Calculated properties

r2SCAN gives Hf$_2$AlN MAX phase (P6$_3$/mmc, no. 194) a size of the Al NMR quadrupolar coupling C$_Q$ of 15.9 MHz, a highest Al NQR frequency of 4.77 MHz, a nitrogen electric field gradient (V$_{zz}$) of -0.17 ×10²¹ V/m², an electric field gradient asymmetry η at the nitrogen nucleus of 0.00, a size of the N NMR quadrupolar coupling C$_Q$ of 0.083 MHz and a highest N NQR frequency of 0.062 MHz.
r2SCAN+rVV10 gives CsNaPbS$_2$ (C2/m, no. 12) a size of the Na NMR quadrupolar coupling C$_Q$ of 1.68 MHz, a highest Na NQR frequency of 0.896 MHz, a lead electric field gradient (V$_{zz}$) of -22.1 ×10²¹ V/m² and an electric field gradient asymmetry η at the lead nucleus of 0.52.